- monoclinic (P21/c) HfO2 with uncompensated vacancies on 1.56% of the O sites, clamped to the polar phase's (001) plane at -2% biaxial strain, in its own lowest orientation, Hf32O63 cell: r2SCAN+rVV10 monoclinic angle 98.0 degrees, volume per cation site 33.18 Å³, mean in-plane stress (positive if tensile) -10.1 GPa
- P21/c ZrO2 with 6.25% of the cations replaced by Ge, 0 GPa, Zr30Ge2O64 quasirandom supercell, single configuration: r2SCAN+rVV10 monoclinic angle 98.7 degrees, volume per cation site 34.91 Å³
- monoclinic ZrO2 (P21/c), lattice-matched to the polar phase's (101) plane under +3% biaxial strain, in its own preferred orientation by energy: r2SCAN+rVV10 monoclinic angle 95.6 degrees, volume per cation site 33.61 Å³, mean in-plane stress (positive if tensile) -6.9 GPa
- P21/c-phase Hf0.5Zr0.5O2 doped with tungsten (6.25% of cation sites), charge-balanced by cation vacancies (3.12% of cation sites), 0 GPa, Zr15Hf14W2O64 quasirandom supercell, single configuration: r2SCAN+rVV10 monoclinic angle 99.4 degrees, volume per cation site 34.39 Å³
- monoclinic (P21/c) HfO2 with Si on 6.25% of the cation sites and uncompensated vacancies on 3.12% of the O sites, stress-free, one quasi-random Hf30Si2O62 cell: r2SCAN+rVV10 monoclinic angle 99.4 degrees, volume per cation site 34.05 Å³
- monoclinic HfO2 (P21/c), lattice-matched to the polar phase's (001) plane under -2% biaxial strain, in its own preferred orientation by energy: r2SCAN+rVV10 monoclinic angle 98.1 degrees, volume per cation site 33.27 Å³, mean in-plane stress (positive if tensile) -10.1 GPa
- P21/c monoclinic phase of ZrO2 with Ga dopants on 3.12% of cation sites and Ta co-dopants on 3.12%, 0 GPa, Zr30GaTaO64 quasirandom supercell, single configuration: r2SCAN+rVV10 monoclinic angle 99.0 degrees, volume per cation site 34.83 Å³
- monoclinic (P21/c) ZrO2 with Se on 1.56% of the anion sites, stress-free, Zr32O63Se cell: r2SCAN+rVV10 monoclinic angle 98.9 degrees, volume per cation site 35.20 Å³
- m-phase Hf0.5Zr0.5O2 (P21/c), Mg dopant at 3.12% of cation sites, O vacancies at 1.56% (charge-compensating) and 3.12% (uncompensated) of O sites, 0 GPa, Zr16Hf15MgO61 quasirandom supercell, single configuration: r2SCAN+rVV10 monoclinic angle 99.1 degrees, volume per cation site 34.51 Å³
- ZrO2:Sr (monoclinic P21/c, Sr = 6.25% of cations, compensating V_O = 3.12% of O sites, adjacent cation planes ⊥ polar-phase b filled sequentially with Sr), Zr30Sr2O62 supercell, cell shape and volume relaxed to zero stress: r2SCAN+rVV10 monoclinic angle 98.6 degrees, volume per cation site 35.39 Å³
- monoclinic (P21/c) ZrO2 with Y on 3.12% and Sc on 3.12% of cation sites and compensating vacancies on 1.56% of O sites, 0 GPa, Zr30YScO63 quasirandom supercell, single configuration: r2SCAN+rVV10 monoclinic angle 99.2 degrees, volume per cation site 35.18 Å³
- monoclinic P21/c phase of Hf0.5Zr0.5O2 with 6.25 cat.% Sn and an uncompensated O-vacancy site fraction of 1.56%, 0 GPa, Hf15Zr15Sn2O63 quasirandom supercell, single configuration: r2SCAN+rVV10 monoclinic angle 98.7 degrees, volume per cation site 34.60 Å³
- P21/c HfO2 with 12.5% of the cations replaced by Si, 0 GPa, Hf28Si4O64 quasirandom supercell, single configuration: r2SCAN+rVV10 (remark: the monoclinic phase is strongly distorted) monoclinic angle 96.9 degrees, volume per cation site 33.68 Å³
- monoclinic P21/c phase of ZrO2 with 6.25 cat.% Sn and an uncompensated O-vacancy site fraction of 1.56%, 0 GPa, Zr30Sn2O63 quasirandom supercell, single configuration: r2SCAN+rVV10 monoclinic angle 98.6 degrees, volume per cation site 35.00 Å³
- monoclinic (P21/c) ZrO2 with Si on 6.25% of the cation sites, stress-free, one quasi-random Zr30Si2O64 cell: r2SCAN+rVV10 monoclinic angle 100.1 degrees, volume per cation site 35.10 Å³
- ZrO2:Ca (3.12 cat%) in the monoclinic P21/c phase with compensating V_O on 1.56% of sites, epitaxial constraint: polar phase (001), biaxial strain -2%, orientation of lowest energy for this phase, 1 SQS, Zr31CaO63: r2SCAN+rVV10 monoclinic angle 97.8 degrees, volume per cation site 34.15 Å³, mean in-plane stress (positive if tensile) -9.5 GPa
- Hf0.5Zr0.5O2:Ga (12.5 cat%) in the monoclinic P21/c phase with compensating V_O on 3.12% of sites, 0 GPa, Hf14Zr14Ga4O62 quasirandom supercell, single configuration: r2SCAN+rVV10 monoclinic angle 99.1 degrees, volume per cation site 34.26 Å³
- P21/c-phase Hf0.5Zr0.5O2 doped with vanadium (12.5% of cation sites), charge-balanced by cation vacancies (3.12% of cation sites), 0 GPa, Zr14Hf13V4O64 quasirandom supercell, single configuration: r2SCAN+rVV10 monoclinic angle 98.0 degrees, volume per cation site 34.40 Å³
- monoclinic (P21/c) Hf0.5Zr0.5O2 with S on 3.12% of the anion sites, 0 GPa, Hf16Zr16O62S2 quasirandom supercell, single configuration: r2SCAN+rVV10 monoclinic angle 98.8 degrees, volume per cation site 34.86 Å³
- P21/c HfO2 with 3.12% of the cations replaced by Te, 0 GPa, Hf31TeO64 quasirandom supercell, single configuration: r2SCAN+rVV10 monoclinic angle 99.2 degrees, volume per cation site 34.48 Å³
- P21/c monoclinic phase of Hf0.5Zr0.5O2 with Lu dopants on 12.5% of cation sites and Ta co-dopants on 12.5%, 0 GPa, Hf12Zr12Lu4Ta4O64 quasirandom supercell, single configuration: r2SCAN+rVV10 monoclinic angle 99.1 degrees, volume per cation site 34.60 Å³
- P21/c-phase ZrO2 with 3.12% of the cation sites taken by La and 1.56% of the anion sites taken by Cl, 0 GPa, Zr31LaO63Cl quasirandom supercell, single configuration: r2SCAN+rVV10 monoclinic angle 98.9 degrees, volume per cation site 35.49 Å³
- P21/c monoclinic phase of ZrO2 with Mg dopants on 3.12% of cation sites and Ta co-dopants on 6.25%, 0 GPa, Zr29Ta2MgO64 quasirandom supercell, single configuration: r2SCAN+rVV10 monoclinic angle 99.1 degrees, volume per cation site 34.73 Å³
- ZrO2:Ga (6.25 cat%) in the monoclinic P21/c phase with compensating V_O on 1.56% of sites, 0 GPa, Zr30Ga2O63 quasirandom supercell, single configuration: r2SCAN+rVV10 monoclinic angle 99.2 degrees, volume per cation site 34.95 Å³